DFT results

VTaN<sub>2</sub> (vanadium tantalum nitride) (P-3m1)
functional: MACE-MPA-0 (machine-learned potential)
wavenumber of the lowest-lying optical phonon at the Brillouin zone centre (negative if imaginary): 109.8 cm⁻¹

hexagonal MgCuO2 (P-6m2)
functional: SevenNet-0 (machine-learned potential)
wavenumber of the lowest-lying optical phonon at the Brillouin zone centre (negative if imaginary): 179.8 cm⁻¹

HfSnSi<sub>2</sub>O<sub>8</sub> (P2)
functional: PBE
wavenumber of the lowest-lying optical phonon at the Brillouin zone centre (negative if imaginary): 127.1 cm⁻¹

GaAlAsP (Pmm2), under an applied pressure of 1.5 GPa
functional: PBEsol
wavenumber of the lowest-lying optical phonon at the Brillouin zone centre (negative if imaginary): 90.50 cm⁻¹
average ε<sub>∞</sub>: 10.26
n<sub>avg</sub> (long-wavelength limit, mean over directions): 3.203